MgCu$_2$In (space group P6$_3$/mmc), silver substituting for copper, substituted fraction x = 1/12; r²SCAN; density of states within about 0.4 eV of the Fermi level 0.268 states/eV per atom
Ba$_8$AuAg$_3$ (space group R-3m), neutral antisite gold on the silver sublattice, supercell of 24 atoms; r²SCAN; density of states within about 0.4 eV of the Fermi level 1.009 states/eV per atom
Mg5Zn4 (space group I4/mmm), In substituting for Zn, 1 in 12; BEEF-vdW; density of states within about 0.4 eV of the Fermi level 0.354 states/eV per atom
ordered SrRhGe$_{0.5}$Si$_{0.5}$ (space group P4mm), europium substituting for strontium (next to 4 Rh and 4 Si), substituted fraction x = 1/8; HISS; density of states within about 0.4 eV of the Fermi level 0.394 states/eV per atom; spin polarisation near the Fermi level -3.70 %; net spin moment of the cell 7.357 μB; largest spin moment on one atom 7.027 μB
VRuCoSi$_3$ (space group R3m), neutral cobalt vacancy, supercell of 24 atoms; r²SCAN; density of states within about 0.4 eV of the Fermi level 0.522 states/eV per atom
TaCuGe$_2$ (space group P4/nmm); SOGGA; density of states within about 0.4 eV of the Fermi level 0.275 states/eV per atom
YScGa (space group P4/nmm), strontium substituting for yttrium, substituted fraction x = 1/8; PBEsol; density of states within about 0.4 eV of the Fermi level 1.229 states/eV per atom
Ba$_8$Pd$_3$P (space group R-3m), neutral antisite phosphorus on the palladium sublattice, supercell of 24 atoms; r²SCAN+SOC; density of states within about 0.4 eV of the Fermi level 0.738 states/eV per atom